{"compound": "gas-phase dissociative ionization e⁻ + C5Me5H → C10H15 (SMILES [CH2]C1=C(C)C(C)C(C)=C1C) + H⁺ + 2 e⁻", "system": "parent molecule: pentamethylcyclopentadiene", "method": "B2GP-PLYP-D3(BJ)//ωB97X-D3(BJ)", "remark": "this method's mean absolute error is over its lab check's limit", "thermochemical threshold energy at 0 K [eV]": 17.19}
{"compound": "the gas-phase dissociative electron attachment e⁻ + AlH(OSiMe3) → Al(OSiMe3) + H⁻", "method": "PBE0-D3(BJ)//ωB97X-D3(BJ)", "remark": "not checked against measurements", "thermochemical threshold energy at 0 K [eV]": 0.89}
{"compound": "gas-phase EI fragmentation TaO2H + e⁻ → [TaO2]⁺ + H + 2e⁻", "method": "r2SCAN-D4//ωB97X-D3(BJ)", "remark": "not checked against measurements", "thermochemical threshold energy at 0 K [eV]": 11.68}
{"compound": "electron ionization of gaseous SnF(NH2) with neutral loss of SnF to leave NH2⁺ and 2 free electrons", "method": "B2GP-PLYP-D3(BJ)//ωB97X-D3(BJ)", "remark": "not checked against measurements", "thermochemical threshold energy at 0 K [eV]": 14.42}
{"compound": "polar dissociation of an isolated NbO(NH2)3 molecule to NbO(NH2)2⁺ and NH2⁻ by electron impact", "method": "CCSD(T)//ωB97X-D3(BJ)", "remark": "not checked against measurements; some of this molecule's thresholds have a large triples correction; a structure keeps a stray imaginary mode", "thermochemical threshold energy at 0 K [eV]": 10.31}
{"compound": "the gas-phase dissociative ionization e⁻ + MgH(NMe2) → Mg(NMe2) + H⁺ + 2 e⁻", "method": "B2GP-PLYP-D3(BJ)//ωB97X-D3(BJ)", "remark": "not checked against measurements", "thermochemical threshold energy at 0 K [eV]": 16.43}
{"compound": "electron ionization of gaseous Ge(NH2)4 with neutral loss of Ge(NH2)3 to leave NH2⁺ and 2 free electrons", "method": "ωB97M-V//ωB97X-D3(BJ)", "remark": "not checked against measurements", "thermochemical threshold energy at 0 K [eV]": 14.87}
{"compound": "gas-phase dissociative electron attachment e⁻ + GaMe(NMe2)2 → Ga(NMe2)2 + CH3⁻", "method": "ωB97M-V//ωB97X-D3(BJ)", "remark": "not checked against measurements", "thermochemical threshold energy at 0 K [eV]": 3.26}